Relaxed structures from a DFT study of interstitial Zr at the 90° Shockley partial in Si (Fd-3m)

They can include metastable forms and reference structures, such as a clean host or a free molecule. Learned potentials proposed many of the starting structures, and made any amorphous part.

The defect in the dipole's cell (Si576Zr, charge +2), relaxed in r2SCAN:
577
Lattice="18.8602 -18.9094 0.0129 21.0645 18.9094 -0.0214 0 0 15.3992" pbc="T T T"
Si 19.649 -16.152 0.016
Si 21.836 -15.349 0.018
Si 21.742 -12.993 0.013
Si 17.299 -12.205 0.012
Si 23.926 -12.164 0.013
Si 10.551 -9.865 0.006
Si 17.261 -9.842 0.01
Si 23.898 -9.823 0.011
Si 19.486 -9.059 0.011
Si 19.51 -6.7 0.013
Si 26.123 -6.704 0.008
Si 8.261 -5.885 0.005
Si 15.068 -5.901 0.004
Si 21.738 -5.917 0.012
Si 28.339 -5.949 0.033
Si 21.825 -3.561 0.014
Si 34.824 -3.643 0
Si 15.162 -3.534 0.004
Si 3.686 -2.759 0.018
Si 17.435 -2.759 0.007
Si 24.065 -2.797 0.011
Si 17.727 -0.409 0.015
Si 1.095 0.396 0.03
Si 19.964 0.398 -0.002
Si 20.249 2.746 0.007
Si 34.033 2.696 0.001
Si 7.343 2.789 0.001
Si 13.742 2.895 0.018
Si 22.497 3.547 0.005
Si 29.355 3.474 0.034
Si 36.241 3.548 -0.008
Si 15.949 3.608 0.009
Si 16.012 5.944 0.013
Si 22.609 5.904 0.003
Si 29.366 5.881 -0.003
Si 31.633 6.637 -0.014
Si 18.222 6.711 0.005
Si 24.853 6.678 0.003
Si 24.891 9.046 0
Si 11.643 9.066 -0.003
Si 18.247 9.056 0.008
Si 13.846 9.832 0.032
Si 20.455 9.848 -0.001
Si 27.125 9.829 0.007
Si 20.426 12.203 -0.002
Si 27.104 12.205 -0.003
Si 16.026 12.932 -0.005
Si 22.634 12.993 -0.006
Si 22.544 15.351 -0.007
Si 18.119 16.128 -0.007
Si 28.382 -3.606 0.057
Si 3.359 -0.4 0.08
Si 7.633 0.427 0.07
Si 13.826 12.168 0.07
Si 30.585 -2.853 0.18
Si 13.345 0.613 0.264
Si 31.212 -0.675 0.874
Si 11.134 0.617 1.256
Si 33.425 -0.611 1.703
Si 11.718 -3.427 1.804
Si 10.578 2.868 1.761
Si 16.332 -16.149 1.936
Si 18.533 -15.346 1.94
Si 18.427 -12.991 1.935
Si 25.026 -12.96 1.924
Si 13.906 -12.26 1.932
Si 20.634 -12.202 1.936
Si 13.893 -9.867 1.925
Si 20.596 -9.847 1.934
Si 27.187 -9.819 1.912
Si 16.133 -9.068 1.937
Si 29.405 -9.096 1.934
Si 9.434 -9.047 1.935
Si 22.804 -9.05 1.937
Si 29.403 -6.776 1.948
Si 16.162 -6.691 1.94
Si 22.826 -6.701 1.938
Si 9.436 -6.64 1.924
Si 18.408 -5.914 1.939
Si 25.043 -5.926 1.935
Si 11.687 -5.828 1.866
Si 25.122 -3.576 1.945
Si 4.838 -3.536 1.946
Si 18.505 -3.55 1.943
Si 33.761 -2.912 1.946
Si 20.756 -2.76 1.938
Si 14.054 -2.703 1.908
Si 27.607 -0.478 1.933
Si 21.015 -0.408 1.921
Si 23.28 0.392 1.892
Si 37.725 0.402 1.92
Si 23.607 2.736 1.914
Si 4.081 2.759 1.933
Si 16.96 2.756 1.938
Si 32.762 3.375 1.917
Si 19.186 3.547 1.934
Si 25.909 3.477 1.928
Si 6.231 3.607 1.905
Si 12.711 3.731 1.923
Si 32.729 5.793 1.915
Si 19.292 5.901 1.93
Si 25.983 5.86 1.911
Si 12.733 6.039 1.934
Si 14.946 6.743 1.938
Si 21.515 6.698 1.927
Si 8.344 6.767 1.865
Si 28.269 9.028 1.925
Si 21.553 9.057 1.926
Si 17.152 9.845 1.933
Si 23.778 9.845 1.922
Si 17.122 12.187 1.935
Si 23.758 12.21 1.921
Si 19.313 12.985 1.925
Si 25.98 13.007 1.922
Si 19.221 15.334 1.92
Si 21.405 16.14 1.916
Si 21.095 18.499 1.926
Si 31.591 -5.998 2.034
Si 27.345 -2.826 1.979
Si 7.061 -2.708 1.954
Si 14.524 -0.374 2.01
Si 4.487 0.413 2
Si 16.739 0.402 1.962
Si 30.426 2.587 2.022
Si 28.243 6.621 1.956
Si 14.951 9.071 1.951
Si 31.571 -3.665 2.13
Si 6.799 -0.341 2.106
Si 29.87 0.246 2.474
Si 11.233 -0.343 3.461
Si 34.286 0.34 3.719
Si 9.47 3.684 3.696
Si 26.088 -9.076 3.845
Si 12.778 -9.036 3.842
Si 12.791 -6.636 3.821
Si 10.66 -2.651 3.752
Si 24.285 -0.419 3.829
Si 36.591 -0.422 3.795
Si 1.112 0.403 3.846
Si 26.506 0.364 3.812
Si 34.001 2.702 3.83
Si 13.682 2.783 3.829
Si 22.515 3.541 3.845
Si 36.223 3.533 3.831
Si 22.623 5.903 3.844
Si 9.451 6.008 3.767
Si 31.613 6.627 3.845
Si 24.87 6.678 3.837
Si 24.91 9.056 3.837
Si 27.15 9.854 3.844
Si 20.416 12.192 3.85
Si 27.149 12.249 3.839
Si 22.623 12.983 3.844
Si 22.525 15.339 3.841
Si 18.117 16.14 3.844
Si 19.652 -16.149 3.866
Si 21.838 -15.345 3.868
Si 15.071 -13.012 3.854
Si 21.736 -12.995 3.861
Si 17.294 -12.216 3.858
Si 23.928 -12.198 3.858
Si 10.549 -9.876 3.855
Si 17.263 -9.852 3.857
Si 23.888 -9.856 3.859
Si 19.487 -9.065 3.858
Si 19.515 -6.706 3.859
Si 26.088 -6.749 3.861
Si 28.303 -6.048 3.869
Si 15.052 -5.874 3.863
Si 21.739 -5.913 3.861
Si 8.324 -5.807 3.858
Si 28.322 -3.742 3.898
Si 21.835 -3.558 3.858
Si 34.828 -3.622 3.896
Si 15.121 -3.496 3.87
Si 8.313 -3.391 3.85
Si 3.66 -2.767 3.861
Si 24.061 -2.771 3.862
Si 17.412 -2.746 3.869
Si 3.343 -0.407 3.868
Si 17.707 -0.396 3.924
Si 13.428 0.425 3.902
Si 19.974 0.396 3.879
Si 20.264 2.746 3.854
Si 26.982 2.685 3.884
Si 7.298 2.892 3.856
Si 15.897 3.556 3.859
Si 29.365 5.803 3.894
Si 15.988 5.909 3.862
Si 18.204 6.688 3.854
Si 11.642 6.773 3.856
Si 18.236 9.037 3.853
Si 11.638 9.093 3.866
Si 13.853 9.821 3.884
Si 20.443 9.837 3.851
Si 13.841 12.145 3.922
Si 16.024 12.948 3.871
Si 29.317 3.395 3.958
Si 30.446 -2.859 4.068
Si 7.71 0.602 4.122
Si 29.841 -0.637 4.689
Si 9.911 0.608 5.124
Si 27.635 -0.636 5.591
Si 10.447 2.852 5.629
Si 11.708 -3.437 5.737
Si 33.413 -0.444 5.731
Si 37.714 0.394 5.711
Si 8.357 6.746 5.717
Si 21.117 18.506 5.745
Si 16.309 -16.159 5.783
Si 18.516 -15.358 5.789
Si 18.417 -13.001 5.787
Si 25.025 -12.947 5.797
Si 13.946 -12.207 5.777
Si 20.625 -12.212 5.788
Si 20.584 -9.858 5.787
Si 13.917 -9.832 5.766
Si 27.193 -9.831 5.766
Si 9.431 -9.051 5.78
Si 16.152 -9.05 5.779
Si 22.792 -9.068 5.783
Si 29.398 -9.068 5.802
Si 16.178 -6.684 5.777
Si 22.806 -6.724 5.787
Si 29.396 -6.747 5.816
Si 9.435 -6.649 5.779
Si 25.015 -5.959 5.785
Si 18.421 -5.909 5.782
Si 11.681 -5.835 5.759
Si 4.823 -3.553 5.774
Si 18.523 -3.551 5.782
Si 25.064 -3.627 5.794
Si 27.268 -2.92 5.797
Si 20.771 -2.756 5.784
Si 33.705 -2.803 5.794
Si 7.032 -2.711 5.767
Si 14.014 -2.697 5.818
Si 21.049 -0.407 5.789
Si 4.327 0.406 5.818
Si 16.58 0.408 5.849
Si 23.285 0.402 5.771
Si 23.59 2.749 5.778
Si 4.085 2.77 5.78
Si 16.948 2.75 5.785
Si 19.183 3.539 5.776
Si 25.861 3.529 5.778
Si 32.866 3.512 5.778
Si 6.24 3.628 5.8
Si 12.658 3.586 5.757
Si 12.702 5.931 5.767
Si 19.291 5.897 5.776
Si 25.969 5.893 5.771
Si 32.79 5.883 5.767
Si 14.912 6.7 5.788
Si 21.517 6.688 5.77
Si 28.227 6.656 5.787
Si 14.935 9.04 5.805
Si 21.554 9.047 5.771
Si 28.261 9.044 5.772
Si 17.144 9.813 5.781
Si 23.779 9.831 5.765
Si 17.125 12.153 5.78
Si 23.754 12.196 5.763
Si 19.309 12.983 5.774
Si 25.973 12.993 5.761
Si 19.223 15.339 5.77
Si 21.411 16.143 5.767
Si 31.598 -6.003 5.857
Si 31.577 -3.681 5.923
Si 6.534 -0.376 5.88
Si 14.259 -0.335 5.949
Si 30.644 2.678 5.878
Si 31.243 0.384 6.226
Si 9.817 -0.374 7.308
Si 10.41 -2.682 7.594
Si 24.411 -0.414 7.648
Si 26.711 0.343 7.561
Si 34.523 0.366 7.61
Si 9.466 3.675 7.588
Si 9.442 5.998 7.644
Si 19.651 -16.152 7.713
Si 21.837 -15.349 7.716
Si 15.077 -12.998 7.707
Si 21.742 -12.993 7.712
Si 17.298 -12.204 7.713
Si 23.926 -12.164 7.713
Si 10.551 -9.864 7.708
Si 17.262 -9.839 7.71
Si 23.898 -9.823 7.711
Si 12.787 -9.053 7.692
Si 19.488 -9.056 7.711
Si 26.105 -9.042 7.691
Si 12.814 -6.668 7.671
Si 19.513 -6.696 7.713
Si 26.124 -6.703 7.708
Si 8.261 -5.885 7.703
Si 15.069 -5.898 7.704
Si 21.74 -5.907 7.713
Si 28.337 -5.936 7.735
Si 28.382 -3.591 7.749
Si 34.814 -3.64 7.691
Si 8.188 -3.511 7.694
Si 15.164 -3.532 7.704
Si 21.837 -3.549 7.716
Si 3.687 -2.761 7.716
Si 17.436 -2.758 7.707
Si 24.069 -2.758 7.711
Si 17.732 -0.408 7.715
Si 36.734 -0.417 7.663
Si 1.101 0.396 7.725
Si 19.971 0.397 7.697
Si 20.251 2.746 7.705
Si 27.012 2.698 7.662
Si 34.024 2.702 7.704
Si 7.343 2.789 7.7
Si 13.743 2.895 7.718
Si 29.321 3.444 7.72
Si 22.498 3.545 7.701
Si 36.234 3.548 7.698
Si 15.951 3.608 7.709
Si 29.36 5.838 7.702
Si 16.012 5.944 7.712
Si 22.611 5.903 7.699
Si 31.61 6.645 7.687
Si 11.645 6.741 7.688
Si 18.224 6.709 7.704
Si 24.854 6.681 7.695
Si 24.891 9.047 7.695
Si 11.642 9.064 7.699
Si 18.249 9.054 7.707
Si 13.847 9.828 7.733
Si 20.456 9.846 7.697
Si 27.124 9.834 7.694
Si 20.427 12.201 7.696
Si 27.104 12.207 7.689
Si 16.023 12.936 7.695
Si 22.636 12.99 7.691
Si 22.545 15.348 7.69
Si 18.11 16.129 7.692
Si 3.363 -0.401 7.777
Si 7.634 0.426 7.769
Si 13.827 12.161 7.77
Si 30.593 -2.846 7.878
Si 13.346 0.613 7.964
Si 31.146 -0.607 8.398
Si 11.134 0.616 8.955
Si 33.355 -0.612 9.378
Si 11.719 -3.424 9.503
Si 10.579 2.868 9.461
Si 16.34 -16.148 9.63
Si 18.539 -15.345 9.638
Si 18.429 -12.989 9.634
Si 25.027 -12.961 9.623
Si 13.903 -12.255 9.629
Si 20.636 -12.199 9.635
Si 13.895 -9.863 9.623
Si 20.598 -9.844 9.633
Si 27.187 -9.821 9.611
Si 16.134 -9.064 9.636
Si 29.403 -9.095 9.635
Si 9.432 -9.038 9.632
Si 22.806 -9.045 9.636
Si 29.399 -6.774 9.645
Si 16.164 -6.688 9.64
Si 22.83 -6.696 9.636
Si 9.437 -6.635 9.624
Si 18.41 -5.91 9.639
Si 25.045 -5.914 9.631
Si 11.688 -5.823 9.565
Si 25.131 -3.563 9.634
Si 4.839 -3.537 9.645
Si 18.509 -3.547 9.644
Si 33.753 -2.903 9.635
Si 20.758 -2.755 9.636
Si 14.055 -2.702 9.608
Si 21.029 -0.403 9.621
Si 27.582 -0.43 9.577
Si 23.297 0.394 9.571
Si 37.739 0.404 9.598
Si 23.605 2.742 9.614
Si 4.082 2.758 9.631
Si 16.962 2.757 9.639
Si 32.74 3.388 9.615
Si 19.188 3.546 9.633
Si 25.893 3.506 9.598
Si 6.232 3.607 9.604
Si 12.712 3.73 9.623
Si 32.726 5.803 9.607
Si 19.293 5.901 9.63
Si 25.98 5.88 9.61
Si 12.734 6.038 9.634
Si 14.947 6.742 9.639
Si 21.517 6.697 9.625
Si 28.234 6.662 9.622
Si 8.344 6.766 9.565
Si 21.555 9.056 9.625
Si 28.262 9.051 9.617
Si 17.154 9.843 9.631
Si 23.78 9.844 9.62
Si 17.124 12.185 9.629
Si 23.759 12.208 9.62
Si 19.315 12.983 9.622
Si 25.982 13.005 9.619
Si 19.222 15.333 9.613
Si 21.407 16.138 9.613
Si 21.103 18.498 9.618
Si 31.59 -6.007 9.734
Si 27.346 -2.786 9.668
Si 7.061 -2.708 9.653
Si 14.526 -0.373 9.709
Si 4.489 0.412 9.698
Si 16.742 0.403 9.661
Si 30.382 2.668 9.703
Si 14.953 9.07 9.652
Si 31.576 -3.68 9.805
Si 6.8 -0.341 9.805
Si 29.758 0.375 9.985
Si 11.233 -0.342 11.161
Si 34.323 0.344 11.351
Si 9.47 3.683 11.396
Si 15.074 -13.011 11.547
Si 26.092 -9.069 11.543
Si 12.78 -9.03 11.539
Si 12.792 -6.631 11.52
Si 10.659 -2.65 11.452
Si 24.285 -0.409 11.526
Si 36.618 -0.42 11.473
Si 1.117 0.403 11.541
Si 26.498 0.402 11.467
Si 34.014 2.701 11.5
Si 13.683 2.783 11.529
Si 22.513 3.544 11.541
Si 36.234 3.534 11.524
Si 22.622 5.906 11.545
Si 9.451 6.008 11.466
Si 31.612 6.643 11.535
Si 24.867 6.686 11.535
Si 24.909 9.062 11.542
Si 27.147 9.863 11.543
Si 20.418 12.191 11.548
Si 27.148 12.254 11.542
Si 22.624 12.982 11.543
Si 22.526 15.338 11.539
Si 18.125 16.139 11.538
Si 19.657 -16.148 11.564
Si 21.841 -15.343 11.567
Si 21.739 -12.992 11.561
Si 17.297 -12.214 11.556
Si 23.931 -12.194 11.558
Si 10.552 -9.864 11.552
Si 23.892 -9.851 11.557
Si 17.264 -9.85 11.555
Si 19.489 -9.063 11.558
Si 19.517 -6.703 11.558
Si 26.094 -6.739 11.555
Si 28.308 -6.028 11.565
Si 15.053 -5.871 11.562
Si 21.742 -5.909 11.559
Si 8.324 -5.805 11.558
Si 28.331 -3.714 11.578
Si 21.839 -3.554 11.556
Si 34.836 -3.625 11.573
Si 15.122 -3.494 11.57
Si 8.313 -3.39 11.551
Si 3.661 -2.769 11.561
Si 24.067 -2.763 11.552
Si 17.413 -2.744 11.568
Si 3.346 -0.408 11.567
Si 17.709 -0.395 11.624
Si 13.428 0.425 11.601
Si 19.977 0.397 11.574
Si 20.263 2.747 11.557
Si 26.973 2.726 11.555
Si 7.298 2.891 11.556
Si 29.282 3.509 11.604
Si 15.898 3.556 11.559
Si 15.989 5.908 11.563
Si 29.346 5.881 11.568
Si 18.205 6.688 11.553
Si 11.643 6.773 11.555
Si 18.237 9.037 11.553
Si 11.639 9.093 11.564
Si 13.855 9.821 11.586
Si 20.445 9.836 11.551
Si 13.842 12.146 11.621
Si 16.027 12.945 11.565
Si 30.471 -2.849 11.75
Si 7.709 0.602 11.822
Si 29.933 -0.569 12.179
Si 9.91 0.607 12.824
Si 27.651 -0.613 13.219
Si 10.446 2.852 13.329
Si 11.708 -3.436 13.437
Si 33.566 -0.469 13.392
Si 37.724 0.395 13.401
Si 30.615 2.742 13.445
Si 8.359 6.749 13.416
Si 21.125 18.507 13.441
Si 16.315 -16.158 13.477
Si 18.521 -15.357 13.487
Si 18.419 -12.999 13.485
Si 25.026 -12.945 13.496
Si 13.946 -12.215 13.472
Si 20.628 -12.209 13.487
Si 20.588 -9.854 13.485
Si 13.913 -9.837 13.462
Si 27.195 -9.827 13.463
Si 16.15 -9.054 13.478
Si 22.797 -9.062 13.481
Si 29.401 -9.064 13.498
Si 9.432 -9.048 13.479
Si 16.176 -6.686 13.476
Si 22.813 -6.716 13.485
Si 29.399 -6.74 13.508
Si 9.435 -6.646 13.48
Si 18.42 -5.911 13.481
Si 25.027 -5.949 13.481
Si 11.681 -5.834 13.459
Si 4.823 -3.553 13.477
Si 18.521 -3.552 13.48
Si 25.082 -3.612 13.48
Si 27.299 -2.908 13.5
Si 20.771 -2.758 13.481
Si 33.727 -2.831 13.485
Si 7.031 -2.711 13.468
Si 14.014 -2.697 13.518
Si 21.04 -0.408 13.491
Si 4.325 0.406 13.519
Si 16.579 0.408 13.547
Si 23.275 0.409 13.457
Si 4.085 2.771 13.481
Si 16.947 2.75 13.486
Si 23.585 2.755 13.481
Si 19.182 3.54 13.477
Si 25.861 3.534 13.459
Si 32.886 3.489 13.46
Si 6.241 3.629 13.5
Si 12.658 3.585 13.456
Si 12.702 5.931 13.466
Si 19.29 5.899 13.478
Si 25.962 5.9 13.475
Si 32.786 5.871 13.453
Si 14.913 6.7 13.488
Si 21.517 6.689 13.472
Si 28.214 6.676 13.477
Si 14.935 9.04 13.506
Si 21.554 9.049 13.473
Si 28.257 9.061 13.48
Si 17.145 9.814 13.479
Si 23.779 9.833 13.469
Si 17.127 12.154 13.477
Si 23.753 12.197 13.466
Si 19.312 12.983 13.472
Si 25.973 12.992 13.465
Si 19.227 15.339 13.467
Si 21.414 16.143 13.466
Si 31.601 -5.991 13.556
Si 31.58 -3.659 13.62
Si 6.532 -0.376 13.581
Si 14.258 -0.335 13.648
Si 31.432 0.427 13.664
Si 9.816 -0.374 15.008
Zr 29.326 0.731 15.009
Si 10.409 -2.683 15.294
Si 26.622 0.297 15.326
Si 34.558 0.37 15.324
Si 9.466 3.676 15.288
Si 9.442 5.999 15.343
Si 15.077 -12.999 15.406
Si 12.789 -9.058 15.391
Si 26.106 -9.043 15.389
Si 12.812 -6.671 15.37
Si 8.187 -3.512 15.395
Si 24.334 -0.454 15.351
Si 36.762 -0.417 15.361
Si 26.996 2.684 15.352
Si 11.645 6.742 15.386
